Calculated properties

r2SCAN meta-GGA gives Mo2FePt (space group P4/mmm) an electric field gradient V_zz at Pt of -5.17 ×10²¹ V/m² and a Pt quadrupolar asymmetry parameter η_Q of 0.00.
r2SCAN meta-GGA predicts that Al₃FeLa₃Si₂ (space group P6̄2m) has an electric field gradient V_zz at Al of -2.19 ×10²¹ V/m², an Al quadrupolar asymmetry parameter η_Q of 0.10, a magnitude of C_Q(Al) of 7.76 MHz, a highest ν_NQR(Al) of 2.32 MHz, an electric field gradient V_zz at Si of -4.63 ×10²¹ V/m² and a Si quadrupolar asymmetry parameter η_Q of 0.03.
r2SCAN meta-GGA gives Ta4Ir (space group I4/m) an electric field gradient V_zz at Ir of 22.1 ×10²¹ V/m² and an Ir quadrupolar asymmetry parameter η_Q of 0.00.
r2SCAN meta-GGA predicts that AgPt₂Mg (space group I4/mmm) has an electric field gradient V_zz at Pt of 14.4 ×10²¹ V/m² and a Pt quadrupolar asymmetry parameter η_Q of 0.00.